Compound  System  Functional  Remark  Result
Si-O scission by HO2⁻(aq) (no O-O scission in the anion, SiO2 modeled as the cluster Si(OH)3-OSiH3)  3 additional explicit H₂O, etchant at 1 mol L⁻¹, associative reaction path  DLPNO-CCSD(T)/CBS//B3LYP-D4 plus ωB97M-V/SMD solvation  this method missed its lab check  Gibbs energy change ΔG for forming the prereaction complex from the separated reactants at 25 °C -16.4 kJ/mol; first transition-state free energy referenced to the reactants at infinite separation (silicon–oxygen bond formation, 25 °C) 21.7 kJ/mol; ΔG(INT) vs. separated reactants (adduct, 25 °C) 5.1 kJ/mol; Gibbs free energy change ΔG on going from the separated reactants to the second TS (Si–O scission) at 25 °C 51.8 kJ/mol; ΔG of the product complex vs. separated reactants (25 °C) 9.4 kJ/mol
aqueous cleavage of the In-N bond of [In(OH)3-NH2]⁻ (a cluster model of InN in an alkali) by F⁻  explicit solvation by 3 further H2O, 1 mol dm⁻³ etchant, mechanism in which the metal first coordinates the new ligand  LC-ωPBE-D3(BJ)/SMD//B3LYP-D4  this method missed its lab check; continuum solvation is poor at so high a charge; includes the metal's uptake of water; the metal may hold too few waters  Gibbs energy change ΔG for forming the prereaction complex from the separated reactants at 25 °C -14.2 kJ/mol; first transition-state free energy referenced to the reactants at infinite separation (indium–fluorine bond formation, 25 °C) 5.1 kJ/mol; Gibbs energy with respect to the infinitely separated reactants of the intermediate with the bond intact and a new group other than water coordinated to the metal at 25 °C -13.1 kJ/mol; Gibbs free energy change ΔG on going from the separated reactants to the second TS (In–N scission) at 25 °C 14.2 kJ/mol; ΔG of the product complex vs. separated reactants (25 °C) -2.8 kJ/mol
HF-assisted hydrolysis of the Si–F bond in Si(OSiH3)(OH)2–F (a cluster model of fluorinated SiO2) in aqueous solution  3 additional explicit H₂O, etchant at 1 mol L⁻¹, associative reaction path  r2SCAN-D4/SMD//B3LYP-D4  this method missed its lab check  Gibbs energy change ΔG for forming the prereaction complex from the separated reactants at 25 °C 7.3 kJ/mol; free energy of TS1 (Si–O formation with H transfer) relative to the isolated reactants at 25 °C 55.9 kJ/mol; ΔG(INT) vs. separated reactants (adduct, 25 °C) 41.8 kJ/mol; ΔG_TS2 (Si-F breaking + H transfer, T = 25 °C, relative to the free reactants) 67.0 kJ/mol; ΔG of the product complex vs. separated reactants (25 °C) 29.3 kJ/mol
the aqueous cleavage of the Si-Si bond of SiH-Si under the dimer of a nine-atom cage cut from Si(100) and capped with H (a cluster model of silicon) by F⁻  3 further explicit waters, etchant at 1 mol/L, direct path with no adduct  ωB97M-V/SMD//B3LYP-D4  this method missed its lab check  Gibbs energy change ΔG for forming the prereaction complex from the separated reactants at 25 °C 31.3 kJ/mol; G(TS1) − G(separated reactants) for Si-F formation and Si-Si cleavage at 25 °C 97.2 kJ/mol; ΔG of the intermediate vs. separated reactants (bond broken, new group bound to the center, 25 °C) 81.0 kJ/mol; relative free energy of the second transition structure (H transfer) at 25 °C, with the sum of the isolated reactants set to zero 118.3 kJ/mol; ΔG of the product complex vs. separated reactants (25 °C) -22.5 kJ/mol
aqueous cleavage of the Si-H bond of Si(OSiH3)3-H (a cluster model of silicon's native oxide) by HF2⁻ with NH4⁺  3 additional explicit water molecules, 1 M preassociated etchant, associative pathway  r2SCAN-D4/SMD//B3LYP-D4  this method missed its lab check  Gibbs energy change ΔG for forming the prereaction complex from the separated reactants at 25 °C 31.3 kJ/mol; first transition-state free energy referenced to the reactants at infinite separation (silicon–fluorine bond formation, 25 °C) 47.0 kJ/mol; ΔG(INT) vs. separated reactants (adduct, 25 °C) 30.3 kJ/mol; Gibbs energy of the second transition state relative to the separated reactants (Si-F forms, Si-H breaks and H transfer, 25 °C) 65.0 kJ/mol; ΔG of the product complex vs. separated reactants (25 °C) -86.1 kJ/mol
the aqueous cleavage of the Si-O bond of Si(OH)3-OH by two HF  3 further explicit waters, etchant at 1 mol/L, its parts already together, associative path  ωB97M-V/C-PCM//B3LYP-D4  this method missed its lab check  Gibbs energy change ΔG for forming the prereaction complex from the separated reactants at 25 °C 31.1 kJ/mol; free energy of TS1 (Si–F formation with H transfer) relative to the isolated reactants at 25 °C 62.6 kJ/mol; free-energy difference at 25 °C (first intermediate, an adduct, minus separated reactants) 36.3 kJ/mol; relative Gibbs energy of TS2 (3 H transfers, 25 °C, separated reactants = 0) 43.0 kJ/mol; ΔG of the second intermediate vs. separated reactants (adduct, 25 °C) 21.2 kJ/mol; Gibbs energy ΔG of the Si–O bond-breaking transition state TS3 at 25 °C referenced to infinitely separated reactants 26.6 kJ/mol
aqueous-phase Ga–As bond scission in the GaAs cluster model Ga(OH)2(H2O)-AsH2 by CH3COOH  explicit solvation by 3 further H2O, 1 mol dm⁻³ etchant, mechanism in which the metal first coordinates the new ligand  ωB97M-V/C-PCM//B3LYP-D4  this method missed its lab check; includes the metal's uptake of water; the metal may hold too few waters  Gibbs energy change ΔG for forming the prereaction complex from the separated reactants at 25 °C -12.2 kJ/mol; Gibbs energy of the first transition state relative to the separated reactants (3 H transfers, 25 °C) 106.2 kJ/mol; Gibbs energy of the first intermediate relative to the separated reactants (with the bond whole and no new group other than water on the metal, 25 °C) 50.5 kJ/mol; Gibbs free energy of TS2 (Ga–O bond formation with H transfer) relative to the separated reactants at 25 °C 46.6 kJ/mol; free energy of intermediate 2, with the bond unbroken and a new non-aqua ligand on the metal centre, relative to the isolated reactants at 25 °C 7.6 kJ/mol; ΔG of the product complex vs. separated reactants (25 °C) -0.8 kJ/mol
aqueous oxidation of the Si-Si bond of SiH(GeH3)(SiH3)-SiH3 (a cluster model of SiGe) by HO2⁻  microsolvated by 3 additional H2O, c(etchant) = 1 mol/L, oxidation in multiple steps  PBE0-D3(BJ)/SMD//B3LYP-D4  this method missed its lab check  Gibbs energy change ΔG for forming the prereaction complex from the separated reactants at 25 °C 32.4 kJ/mol; ΔG (separated reactants → intermediate, bond uncleaved, T = 25 °C) 19.8 kJ/mol; ΔG(TS2) vs. separated reactants (Si–O forming, Si–Si and O–O breaking, 25 °C) 43.5 kJ/mol; ΔG of the product complex vs. separated reactants (25 °C) -460.0 kJ/mol
Si–H bond-breaking reaction of the model silicon cluster Si(SiH3)(OH)2-H with OH⁻ in water  3 additional explicit H₂O, etchant at 1 mol L⁻¹, associative reaction path  r2SCAN-D4/SMD//B3LYP-D4  this method missed its lab check  Gibbs energy change ΔG for forming the prereaction complex from the separated reactants at 25 °C -18.7 kJ/mol; first transition-state free energy referenced to the reactants at infinite separation (silicon–oxygen bond formation, 25 °C) 25.8 kJ/mol; free-energy difference at 25 °C (first intermediate, an adduct, minus separated reactants) 7.2 kJ/mol; Gibbs free energy change ΔG on going from the separated reactants to the second TS (Si–H scission) at 25 °C 19.8 kJ/mol; relative free energy of the bond-cleaved second intermediate bearing a new group on its center (25 °C, sum of isolated reactants set to zero) -10.6 kJ/mol; Gibbs free energy of TS3 (H transfer) relative to the separated reactants at 25 °C -9.6 kJ/mol
aqueous cleavage of the Si-Si bond of SiH2(OH)-SiH2PH2 (a cluster model of phosphorus-doped silicon) by HF2⁻  3 additional explicit H₂O, etchant at 1 mol L⁻¹, associative reaction path  ωB97M-V/C-PCM//B3LYP-D4  this method missed its lab check  Gibbs energy change ΔG for forming the prereaction complex from the separated reactants at 25 °C 24.3 kJ/mol; G_rel of the 1st TS (Si–F formation with 2-fold H transfer, 25 °C, separated reactants as reference) 57.4 kJ/mol; free-energy difference at 25 °C (first intermediate, an adduct, minus separated reactants) 31.2 kJ/mol; ΔG(TS2) vs. separated reactants (Si-Si breaks, H transfer, 25 °C) 63.3 kJ/mol; relative free energy of the bond-cleaved second intermediate bearing a new group on its center (25 °C, sum of isolated reactants set to zero) 47.3 kJ/mol; ΔG of the product complex vs. separated reactants (25 °C) -105.0 kJ/mol
aqueous cleavage of the Si-N bond of Si(NH2)2F-NHSiH3 (a cluster model of silicon nitride) by HO2⁻ (keeping its O-O bond)  3 additional explicit H₂O, etchant at 1 mol L⁻¹, associative reaction path  ωB97M-V/C-PCM//B3LYP-D4  this method missed its lab check  Gibbs energy change ΔG for forming the prereaction complex from the separated reactants at 25 °C 16.6 kJ/mol; first transition-state free energy referenced to the reactants at infinite separation (silicon–oxygen bond formation, 25 °C) 33.3 kJ/mol; free-energy difference at 25 °C (first intermediate, an adduct, minus separated reactants) -13.0 kJ/mol; ΔG of the second intermediate vs. separated reactants (adduct, 25 °C) 34.8 kJ/mol; Gibbs energy ΔG of the Si–N bond-breaking transition state TS3 at 25 °C referenced to infinitely separated reactants 38.3 kJ/mol; ΔG of the product complex vs. separated reactants (25 °C) -26.3 kJ/mol
aqueous-phase reaction of HF with SiH2(OH)-Si(OH)3 (Si cluster model) that breaks the Si-Si bond  3 additional explicit H₂O, etchant at 1 mol L⁻¹, associative reaction path  DLPNO-CCSD(T)/CBS//B3LYP-D4 plus ωB97M-V/SMD solvation  this method missed its lab check  Gibbs energy change ΔG for forming the prereaction complex from the separated reactants at 25 °C 18.7 kJ/mol; G_rel of the 1st TS (Si–F formation with 2-fold H transfer, 25 °C, separated reactants as reference) 90.4 kJ/mol; free-energy difference at 25 °C (first intermediate, an adduct, minus separated reactants) 61.2 kJ/mol; Gibbs free energy of TS2 (Si–Si bond cleavage) relative to the separated reactants at 25 °C 97.5 kJ/mol; relative free energy of the bond-cleaved second intermediate bearing a new group on its center (25 °C, sum of isolated reactants set to zero) 85.0 kJ/mol; ΔG of the product complex vs. separated reactants (25 °C) -120.5 kJ/mol
aqueous-phase scission of the silicon–oxygen bond in Si(OSiH3)2(OCH3)-OSiH3 (a molecular model for SiO2) by the F⁻ ion  3 additional explicit H₂O, etchant at 1 mol L⁻¹, associative reaction path  r2SCAN-D4/SMD//B3LYP-D4  this method missed its lab check  Gibbs energy change ΔG for forming the prereaction complex from the separated reactants at 25 °C 34.9 kJ/mol; ΔG(INT) vs. separated reactants (adduct, 25 °C) 18.4 kJ/mol; Gibbs free energy change ΔG on going from the separated reactants to the second TS (Si–O scission) at 25 °C 74.1 kJ/mol; ΔG of the product complex vs. separated reactants (25 °C) 22.9 kJ/mol
aqueous cleavage of the Si-O bond of Si(CH3)3-OSi(OH)3 (a cluster model of a silylated oxide or low-k film) by water (helped by NH3)  1 M etchant, +3 explicit H2O, direct reaction, no adduct formed  PBE0-D3(BJ)/SMD//B3LYP-D4  this method missed its lab check  Gibbs energy change ΔG for forming the prereaction complex from the separated reactants at 25 °C 6.0 kJ/mol; Gibbs energy of the transition state relative to the separated reactants (Si-O forms, Si-O breaks and H transfer, 25 °C) 92.2 kJ/mol; ΔG of the product complex vs. separated reactants (25 °C) 17.4 kJ/mol
silicon–carbon bond scission by the HF2⁻ ion in water for SiC or SiCO modeled as the cluster Si(OH)3-CH2SiH3  4 additional explicit H₂O, etchant at 1 mol L⁻¹, associative reaction path  PBE0-D3(BJ)/SMD//B3LYP-D4  this method missed its lab check  Gibbs energy change ΔG for forming the prereaction complex from the separated reactants at 25 °C 0.8 kJ/mol; first transition-state free energy referenced to the reactants at infinite separation (silicon–fluorine bond formation, 25 °C) 61.7 kJ/mol; ΔG(INT) vs. separated reactants (adduct, 25 °C) 37.2 kJ/mol; Gibbs free energy of TS2 (Si–C bond cleavage with 3 H transfers) relative to the separated reactants at 25 °C 135.2 kJ/mol; ΔG of the product complex vs. separated reactants (25 °C) -73.0 kJ/mol
aqueous cleavage of the Si-O bond of SiF2-O in the ring SiF2O(SiH2O)2 (a cluster model of strained SiO2) by water  3 additional explicit water molecules, pure water, associative mechanism  PBE0-D3(BJ)/SMD//B3LYP-D4  this method missed its lab check  Gibbs energy change ΔG for forming the prereaction complex from the separated reactants at 25 °C 19.9 kJ/mol; first transition-state free energy referenced to the reactants at infinite separation (silicon–oxygen bond formation, 25 °C) 40.0 kJ/mol; free-energy difference at 25 °C (first intermediate, an adduct, minus separated reactants) 32.7 kJ/mol; relative free energy of the second transition structure (H transfer) at 25 °C, with the sum of the isolated reactants set to zero 29.3 kJ/mol; ΔG of the second intermediate vs. separated reactants (adduct, 25 °C) 27.4 kJ/mol; Gibbs free energy of TS3 (Si-O bond cleavage and H transfer) relative to the separated reactants at 25 °C 32.5 kJ/mol